Computed values

We ran CHGNet 0.3.0+D3(BJ) (machine-learned potential) on C₃₄H₂₆ in P1̄ (remark: without LO-TO splitting) and found that its maximum zone-center phonon frequency (no LO-TO splitting) is 3210 cm^-1. We ran vdW-DF-cx on Cs₂RbTaS₂Se₂ in Ccc2 (remark: doubtful: it includes the strain energy of another functional's geometry) and found that its total energy with respect to the Fmm2-ordered phase is -11.66 meV atom⁻¹. When KBaHgSb in P4₂/mmc is calculated with PBEsol, the lowest photon energy hν with α ≥ 10 μm⁻¹ is 0.968 eV, the reflectance at 589 nm is 55.40 %, the index of refraction at 589 nm is 3.200, the index of refraction at 193 nm is 0.959 and the 193 nm extinction coefficient is 1.509. When ordered Tl₂CTe₂.₅Se₀.₅ in C2 is calculated with r2SCANh, the calculated direct gap Eg,dir is 1.413 eV. We ran r²SCAN on B20 chromium monosilicide (-1.5% biaxial strain in the (111) plane) and found that its near-Fermi-level density of states (DOS, window half-width ≈ 0.2 eV) is 0.953 states/eV per atom and its average in-plane stress (tensile positive) is -7.163 GPa. We ran HSE06 on LiAgGaBO4 in I-4 and found that its calculated band gap Eg is 2.96 eV. When ZrTeSe₄ in C2/m (+3% biaxial strain in the (100) plane) is calculated with evGW0@r2SCAN, the calculated direct gap Eg,dir is 0.967 eV. When ordered Ga₀.₅Al₀.₅P₀.₆₂₅As₀.₃₇₅ in Pmm2 is calculated with SevenNet-0 (machine-learned potential), the formation energy per atom is -0.50 eV atom⁻¹. We ran PBEsol on ordered WSi₁.₅Ge₀.₅ in Amm2 (+1.2% uniaxial strain along [100]) and found that its cell volume per atom is 13.9 Å^3/atom. We ran SevenNet-l3i5 (machine-learned potential) on YIn₂AlN₄ in P4/mmm and found that its lowest q = 0 optical phonon frequency ν_opt (minus sign if imaginary) is -361.9 cm^-1. We ran PBEsol on TaNiPt in C2/m and found that its cell volume per atom is 14.5 Å^3/atom. When Li₂TeBr₆ in R3̄ is calculated with TM, the directionally averaged hole effective mass (harmonic mean) is 1.862 m₀. We ran rVV10 on C₄HClN₂S₂ in P2₁/c (at 0.5 GPa) (remark: without LO-TO splitting) and found that its maximum zone-center phonon frequency (no LO-TO splitting) is 3081 cm^-1. We ran SevenNet-l3i5 (machine-learned potential) on Ca₃NiN₃ in Cmcm and found that its compression modulus is 70 GPa. We ran DD-PBE0 on gallium(II) bromide (GaBr₂) in C2/m and found that its calculated band gap Eg is 4.00 eV. When Ti₂PdSb₃ in P4̄m2 is calculated with PBEsol, the cell volume per atom is 19.7 Å^3/atom.